HSE06 gives Pb6CdSe7 (lead cadmium selenide) (I4/mmm) ((110) plane strained biaxially by +0.5%) a perpendicular strain ε⊥ along the (110) normal of -0.088 %.
r2SCAN predicts that intermetallic FePtNi (I4mm) ((110) plane strained biaxially by +1.6%) has a perpendicular strain ε⊥ along the (110) normal of -2.017 %.
r2SCAN predicts that Sc3LuS4F4 (I4mm) ((110) plane strained biaxially by +0.75%) has a perpendicular strain ε⊥ along the (110) normal of -0.690 %.
r2SCAN predicts that BaAu2GaGe (barium gold gallium germanide) (I-4m2) ((110) plane strained biaxially by -2.25%) has a perpendicular strain ε⊥ along the (110) normal of 3.291 %.
r2SCAN gives chalcopyrite ZnGeP2 ((110) plane strained biaxially by -1%) a perpendicular strain ε⊥ along the (110) normal of 0.541 %.
r2SCAN gives SnSi2 (tin silicide) (I41/amd) ((110) plane strained biaxially by +1.6%) a perpendicular strain ε⊥ along the (110) normal of -1.297 %.
HSE06 predicts that ordered BeSn0.5Si0.5As2 (I-4) ((110) plane strained biaxially by +0.8%) has a perpendicular strain ε⊥ along the (110) normal of -0.352 %.
r2SCAN predicts that ZrNi2Si2 (zirconium nickel silicide) (I4/mmm) ((110) plane strained biaxially by -2.25%) has a perpendicular strain ε⊥ along the (110) normal of 2.269 %.
PBEsol gives L-Mg2NF ((110) plane strained biaxially by -1%) a perpendicular strain ε⊥ along the (110) normal of 0.393 %.
r2SCAN predicts that intermetallic AuCuIn4 (P4/mmm) ((110) plane strained biaxially by +1%) has a perpendicular strain ε⊥ along the (110) normal of -1.008 %.
r2SCAN gives ordered Sn0.375Ge0.625 (P-4m2) ((110) plane strained biaxially by +1.5%) a perpendicular strain ε⊥ along the (110) normal of -1.236 %.
r2SCAN predicts that Ga2At3 (I41/amd) (+0.75% biaxial strain in the (110) plane) has a perpendicular strain ε⊥ along the (110) normal of -0.721 %.
r2SCAN predicts that intermetallic Pt2Pd3 (I4/mmm) ((110) plane strained biaxially by +1%) has a perpendicular strain ε⊥ along the (110) normal of -1.503 %.
r2SCAN gives chalcopyrite GaCuSe2 (I-42d) ((110) plane strained biaxially by +0.75%) a perpendicular strain ε⊥ along the (110) normal of -0.538 %.
r2SCAN gives intermetallic Mn3FeNi2 (P4/mmm) ((110) plane strained biaxially by -1.5%) a perpendicular strain ε⊥ along the (110) normal of 2.858 %.
r2SCAN predicts that SrAl2Te4 (strontium aluminum telluride) (P4/nbm) ((110) plane strained biaxially by -3%) has a perpendicular strain ε⊥ along the (110) normal of 1.959 %.